{"compound": "YCr2Al20", "space_group": "Fd-3m", "system": "(111) surface, ending in Y over 3 Al", "method": "r2SCAN", "work function Φ [eV]": 3.6}
{"compound": "GdNiP", "space_group": "#194", "system": "(101̄0) face, terminated by half a layer of Gd, with NiP beneath", "method": "r2SCAN", "work function Φ [eV]": 2.9}